Computed values

crystal  space group  case  functional  remark  result
gas-phase reaction AlH2Br → AlH + HBr  -  -  ωB97M-V//PBE0-D3(BJ)  not checked against measurements  reaction enthalpy at 298 K 269.1 kJ/mol; Gibbs energy of reaction at 298 K and 1 bar 233 kJ/mol; Gibbs energy of reaction at 500 K and 1 bar 208 kJ/mol; Gibbs energy of reaction at 700 K and 1 bar 184 kJ/mol
gas-phase reaction Zr(N(CH3)2)3Cp → ZrH(N(CH3)2)2Cp + CH3NCH2  -  -  rev-vdW-DF2//PBE0-D3(BJ)  not checked against measurements  reaction enthalpy at 298 K 172.8 kJ/mol
amorphous InGaZnO4  -  O atom (bonded to 1 In, 1 Ga and 2 Zn; 3.50 Å from the defect) at an O vacancy (charge 0; the missing O was bonded to 1 Ga and 3 Zn; nearest metals Ga at 1.5 Å, Zn at 1.5 Å, Zn at 2.6 Å, Zn at 2.7 Å and Ga at 3.6 Å)  LAK on r2SCAN geometries  such values missed their lab check; a learned potential made the glass  quadrupole coupling C_Q of ¹⁷O -1.73 MHz
gas-phase reaction WF2Cl4 → WFCl4 + F  -  -  ωB97M(2)//PBE0-D3(BJ)  -  bond dissociation enthalpy at 298 K 378.1 kJ/mol
Cu/1H-WSe2 monolayer with one upper-face Se monovacancy (one Cu atom, no substrate)  -  -  HSE06+rVV10 on r2SCAN+rVV10 geometries  the same calculation in r2SCAN+rVV10 missed its lab check  binding energy (at its deepest site, against the free atom, positive if bound) 2.98 eV; energy relative to an adatom on the pristine sheet (at its deepest site) -2.06 eV
isolated neutral Ar–Sb diatomic system  -  pair energy minus the sum of the isolated-atom energies, lowest state found  scalar-relativistic MP2  not checked against measurements  interaction energy (0.4 Å apart) 3030.8 eV; interaction energy (0.45 Å apart) 2206.6 eV; interaction energy (0.5 Å apart) 1655.2 eV; interaction energy (0.6 Å apart) 981.0 eV; interaction energy (0.7 Å apart) 583.9 eV; interaction energy (0.8 Å apart) 363.3 eV
In-Ga-Zn oxide (amorphous, 1:3:6 metal atomic ratio)  -  O atom (neighbours Ga at 1.78 Å (which has 3 O), Ga at 1.85 Å (4 O), Zn at 2.10 Å (5 O); 3.04 Å from the defect) at an O vacancy (charge +1; the missing O was bonded to 1 Ga and 3 Zn; nearest metals Ga at 1.8 Å, Zn at 1.9 Å, Zn at 2.1 Å, Zn at 2.6 Å and Ga at 3.1 Å)  r²SCAN  a learned potential made the glass; this form is never the stable one in HSE06  net s spin on the atom (in its PAW sphere) 0.003 electrons; net p spin on the atom (in its PAW sphere) 0.046 electrons
gas-phase reaction BMe2(NHiPr) → BHMe2 + HN=CMe2  -  -  CCSD(T)//PBE0-D3(BJ)  not checked against measurements  reaction enthalpy at 298 K 215.6 kJ/mol
transition state of the gas-phase reaction Ti(N(CH3)2)4 + SiH(NH2)3 → TiH(N(CH3)2)3 + Si(NH2)3(N(CH3)2)  -  singlet path; second reactant: a molecular model of a hydride on nitride; surface modeled: silicon nitride  ωB97X-D3(BJ)  -  Ti-N distance (breaking bond) 2.01 Å; Ti-N Mayer bond order (breaking bond) 0.71; Si-H distance (breaking bond) 1.51 Å; Si-H Mayer bond order (breaking bond) 0.75; Ti-H distance (forming bond) 2.09 Å; Ti-H Mayer bond order (forming bond) 0.17
pseudomorphic Pd/Rh(100)  -  2 ML coverage  r2SCAN+rVV10  -  work function 5.17 eV; shortest distance from the first layer to substrate Rh 2.72 Å; Bader charge per atom of the first layer -0.01 e; magnitude of the top layer's Hirshfeld spin moment per atom 0.00 μB; top layer's d-band centre relative to the Fermi level -1.85 eV
organosilicate glass (SiCOH) with one methyl group to three Si (modelled as Si30C10O55H30)  -  one CO molecule  r2SCAN on r2SCAN+rVV10 geometries  not checked against measurements; the glass is a bond-switching model; in some cells the gas only turns or shifts at the saddle, or the top is approximate, as no saddle converged, or a lower path may be missing  barrier to permeation (highest point of the easiest path through the glass, relative to the free gas, median over 5 cells) 0.61 eV
rutile TiO2/GeO2 (001) superlattice  -  3/3 cation-layer stacking, stress-free Amm2 structure, axes of the ideal rutile cell, a ≤ b  r2SCAN+rVV10  not checked against measurements  lattice constant a 4.488 Å; lattice constant b 4.488 Å; lattice constant c 2.930 Å; volume per formula unit 29.51 Å³; largest deviation of a cell angle from 90° 0.3 degrees
wurtzite-structure ZnO  -  monodomain (0001) layer at a biaxial strain of -2%  r²SCAN  not checked against measurements  elastic constant C11 214 GPa; elastic constant C12 137 GPa; elastic constant C13 123 GPa; elastic constant C33 263 GPa; elastic constant C44 33 GPa
gaseous GeMeCl3  -  name: trichloro(methyl)germane  B2GP-PLYP-D3(BJ)//ωB97X-D3(BJ)  not checked against measurements  vertical ionization energy 11.38 eV; adiabatic ionization energy 10.70 eV; adiabatic electron affinity 1.19 eV; anion vertical detachment energy 3.03 eV
amorphous In-Ga-O with In:Ga = 1:2  -  O vacancy (charge +1; the missing O was bonded to 2 In and 1 Ga; nearest metals Ga at 1.9 Å, In at 2.1 Å, In at 2.4 Å, Ga at 3.0 Å and Ga at 3.4 Å)  HSE06  not checked against measurements; a learned potential made the glass  energy relative to the mean of the two neighbouring charge states (positive if this form is never stable) 0.44 eV
In/Ta co-substituted Pca2₁ ZrO2 (In on 3.12% of cation sites, Ta on 3.12% of cation sites)  -  zero stress, single Zr30InTaO64 SQS, homogeneous polarization switching via Pbcm, O ions crossing the cation planes  HSE06 on r2SCAN+rVV10 geometries  not checked against measurements  switching barrier 163.9 meV per formula unit
N_i in the Mo(110)/a-SiO2/Mo(110) stack with 1.8 excess O per nm²  -  at an areal concentration of 8.9 × 10¹³ cm⁻² in the electrode's outer atomic plane at interface 1  HSE06  one site in one model; includes a wider rearrangement of the stack; not checked against measurements  formation energy at the electrode's Fermi level (against N2 molecules) -1.73 eV
ordered Ge0.25Si0.75  P-4m2  Sr-on-Si substitution (Sr_Si), ordered alloy, Wyckoff position 2g with 2 Si and 2 Ge neighbors at an average distance of 2.38 Å  HSE06  a charge may not be stable; this method missed its lab check on levels  zero phonon line (hole capture at charge -1) 0.63 eV; relaxation energy (hole capture at charge -1) 0.05 eV; emission peak if radiative (hole capture at charge -1) 0.57 eV; emission width at 300 K (hole capture at charge -1) 0.12 eV
SiO2(101) (α-cristobalite) terminated by 2.4 OH and 2.4 trimethylsilyloxy groups per nm²  -  band of the antisymmetric Si-O stretch of O bonded to two Si (the lower in wavenumber of 2 such; 3 modes per cell), cell covering 1.6 square nanometres  GGA-PBEsol  one of several forms of this termination  mean length of the stretching bonds 1.636 Å
RuCp2 adsorbed on bare AlN(10-10)  -  molecularly adsorbed at 1.08 per nm²  RPBE-D3//r2SCAN+rVV10  not checked against measurements; partly dissociated, with a bond stretched by over 18%  adsorption energy (negative if bound) -1.40 eV
gas-phase dissociative ionization e⁻ + nacnac → CH3NC(CH3)CHC(CH3)NCH2⁺ + H + 2 e⁻  -  parent molecule: the neutral radical of the N,N'-dimethyl-2,4-pentanediiminato ligand  ωB97M-V//ωB97X-D3(BJ)  not checked against measurements  thermochemical threshold energy at 0 K 9.50 eV
gaseous IrCp(CO)(CNMe)  -  name: carbonyl(cyclopentadienyl)(methyl isocyanide)iridium  ωB97M-V//ωB97X-D3(BJ)  the ion is at best metastable  C 2p share of the extra electron's orbital in the relaxed anion 58 %; Ir 5d share of the extra electron's orbital in the relaxed anion 18 %; N 2p share of the extra electron's orbital in the relaxed anion 9 %; C 2s share of the extra electron's orbital in the relaxed anion 7 %; root-mean-square radius of the extra electron's orbital in the relaxed anion 2.2 Å
Si-H bond cleavage in Si(SiH3)F2-H (Si cluster model) by aqueous F⁻  -  extra explicit waters: 3, etchant: 1 M, mechanism: associative  LC-ωPBE-D3(BJ)/SMD//B3LYP-D4  this method missed its lab check  Gibbs energy barrier at 25 °C (largest rise from the reactants or any minimum reached first, even off the path) 92.0 kJ/mol; log10 of the Eyring rate per bond in s⁻¹ (25 °C, 1 mol/L of etchant) -3.3
Al/F co-doped CaTiO3 perovskite (1 Al replacing Ti and 1 F replacing O per 8 f.u.)  -  most stable configuration found, fully relaxed cell, P1 symmetry  r2SCAN+rVV10  not checked against measurements  share of O in the valence band edge 0.94; share of Ti in the conduction band edge 0.94